Simulation summary

bixbyite diindium trioxide, Al_In-Mo_In complex, charge +2, spin 1/2, on the In site with 6 O at a mean 2.18 Å and the In site with 6 O at a mean 2.19 Å, about C1 symmetry, nucleus: In with 6 O at 2.11 to 2.28 Å, 3.38 Å from the atom with the most spin by PBEsol on HSE06 geometries (remark: the isotropic part lacks core polarization) → isotropic ¹¹⁵In hyperfine coupling a 481 MHz, axial ¹¹⁵In hyperfine coupling b (A∥ = a + 2b) 5.47 MHz